DFT results

## Ca4ZnAl(110) surface [P4/mmm, #123], d_slab = 10.4 Å
DFT (LDA) results
work function φ: 3.15 eV

## VHf3NbC5(010) surface [Imm2, #44], d_slab = 9.0 Å
DFT-r2SCAN results
work function φ: 3.77 eV

## SrAuP(11-20) surface [P-6m2, #187], d_slab = 6.4 Å
DFT-r2SCAN results
work function φ: 3.55 eV

## LuH2Br, neutral lutetium vacancy (VLu) in a sheet, 32 atoms per supercell
DFT-PBEsol results
remark: doubtful
work function φ: 6.37 eV

## Ta2Rh2In(101) surface [I4/mmm, #139], d_slab = 9.3 Å
DFT-PBEsol results
work function φ: 4.29 eV

## BaCaAg2Zn2(11-20) surface [P-3m1, #164], d_slab = 9.3 Å
DFT-r2SCAN results
work function φ: 2.98 eV

## MgRhCoSi [F-43m], (110) surface, 8.2 Å film
DFT-r2SCAN results
work function φ: 4.36 eV

## Au3Sn2Sb(010) surface [C2/c, #15], d_slab = 8.5 Å
DFT-HSE06 results
work function φ: 4.48 eV

## TiIrZn2(110) surface [F-43m, #216], d_slab = 10.8 Å
HISS+SOC results
remark: doubtful: the cell's symmetry or starting geometry may have kept it from a lower structure
work function φ: 4.53 eV

## PdCu2 [I4/mmm], (001) surface, 17.8 Å film
vdW-DF-cx results
work function φ: 4.21 eV

## RhCo(101) surface [I4_1/amd, #141], d_slab = 13.0 Å
BLYP results
work function φ: 3.90 eV

## BaHg2(110) surface [Imma, #74], d_slab = 10.8 Å
r2SCAN+D3(BJ)+SOC results
work function φ: 2.83 eV

## Pd2AuBi [Fm-3m], (110) surface, 7.0 Å film
SCAN+rVV10 results
work function φ: 4.74 eV

## MnPt5Ni6(010) surface [Cmmm, #65], d_slab = 5.6 Å
DFT-r2SCAN results
remark: doubtful
work function φ: 4.89 eV

## Mg5IrPd4(101) surface [P4/mmm, #123], d_slab = 9.3 Å
DFT-PBEsol results
work function φ: 3.91 eV

## SiP, neutral silicon vacancy (VSi) in a sheet, 64 atoms per supercell
r2SCAN+D3(BJ) results
work function φ: 5.79 eV

## Y2NiZn(110) surface [P4/mmm, #123], d_slab = 4.8 Å
HISS results
work function φ: 3.24 eV

## PdAg [P-6m2], (11-20) surface, 7.0 Å film
DFT-PBEsol results
work function φ: 4.49 eV

## ScOsGe(10-10) surface [P-62m, #189], d_slab = 6.0 Å
mBEEF results
work function φ: 4.09 eV

## Ca3CuIn3Si2 [P-62m], (10-10) surface, 6.2 Å film
DFT-HSE06 results
work function φ: 3.54 eV

## Au2In2Bi(100) surface [Cmc2_1, #36], d_slab = 6.4 Å
DFT-PBEsol results
work function φ: 4.21 eV

## AlSnS2(100) surface [I4/mcm, #140], d_slab = 15.6 Å
DFT-HSE06 results
remark: doubtful
work function φ: 4.44 eV

## CaNiAl [Pbcm], (010) surface, 3.7 Å film
DFT-HSE06 results
remark: doubtful
work function φ: 2.42 eV

## Ba4LaO5(100) surface [I4, #79], d_slab = 8.5 Å
DFT-PBEsol results
work function φ: 2.37 eV

## YPt2Pd3(0001) surface [R-3m, #166], d_slab = 7.0 Å
vdW-DF3-opt1 results
work function φ: 4.48 eV

## NaTlO2(001) surface [I4_1/amd, #141], d_slab = 9.4 Å
r2SCAN+D3(BJ) results
remark: doubtful
work function φ: 5.42 eV

## Sr2SnSb2(100) surface [P4/mbm, #127], d_slab = 12.3 Å
DFT-PBEsol results
remark: doubtful
work function φ: 2.98 eV

## CaY2Te3, (010) film, t ≈ 9 Å, outermost Ca atoms replaced with Pb
DFT-PBEsol results
work function φ: 3.17 eV

## Ca3PdGa3Ge2(10-10) surface [P-62m, #189], d_slab = 17.9 Å
r2SCAN+SOC results
work function φ: 3.07 eV

## TiMo8(110) surface [I4/mmm, #139], d_slab = 13.3 Å
rev-vdW-DF2 results
work function φ: 4.94 eV

## La2ReO5(101) surface [I4/m, #87], d_slab = 9.9 Å
vdW-DF2 results
work function φ: 3.37 eV

## PdNiCu4, (110) film, t ≈ 9 Å, outermost Cu atoms replaced with Ag
DFT-HSE06 results
work function φ: 4.55 eV